Calculated properties

[DFT-r2SCAN] zinc-blende cadmium(II) sulfide (space group No. 216) (remark: doubtful: it includes the strain energy of another functional's geometry): energy relative to the wurtzite structure = 2.45 meV/atom
[revPBE] rock-salt gallium(III) nitride (remark: doubtful: it includes the strain energy of another functional's geometry): energy relative to the wurtzite structure = 496.6 meV/atom
[rSCAN] AlN (space group Fm-3m): energy relative to the wurtzite structure = 176.7 meV/atom
[Stillinger-Weber (force field)] 4H-ZnS (space group P63mc), started as P63mc (form 2): energy relative to the wurtzite structure = 0.00 meV/atom
[PBE+SOC] indium(III) nitride (InN) (space group No. 194): energy relative to the wurtzite structure = 352.9 meV/atom
[PBE+D2] BCT-zinc(II) oxide (remark: doubtful: it includes the strain energy of another functional's geometry): energy relative to the wurtzite structure = 47.25 meV/atom